Calculated properties

Formula & System & Method & Remark & Excess energy over the most stable geometry identified for the same slab [meV per cation] \\
\hline
a free-standing (111) film of 5 cation layers cut from polar orthorhombic (Pca21) HfO2 & polar axis c, with 1 × (O replaced by 2 Cl) on each face per 45 Å² cell & r2SCAN+rVV10 & not checked against measurements; includes the effect of the field from its faces' net charge; it may have no barrier to the lower form; only metastable & 6 \\